DFT results

Within DFT (r2SCAN), tetragonal La₂NiGa₁₀ in I4/mmm, tetragonal is found to have an average DOS within approximately ±0.4 eV of the Fermi level of 0.246 states/eV per atom.
monoclinic Fe₂Co₅Ni₅ in C2/m, monoclinic (-0.5% biaxial strain parallel to (010)) was studied in hybrid DFT (HSE06), where its theoretical electronic band gap equals 0.00 eV.
trigonal ordered Hg₀.₂₅Cd₀.₇₅S₀.₈₇₅Se₀.₁₂₅ in P3m1, trigonal (+1% biaxial strain parallel to (112̄0)) was studied in hybrid DFT (HSE06), where its average volume per atom equals 26.3 Å³ per atom.
Within DFT (r2SCAN), rhombohedral YGaCl₆ in R3̄, rhombohedral (cell parameters taken from BiGaCl₆) is found to have a harmonic mean of the directional hole effective masses of 2.552 m0, a G_VRH of 19.72 GPa, a VRH-averaged elastic modulus E of 46.65 GPa, a c11 of 44.50 GPa and a c12 of 2.80 GPa.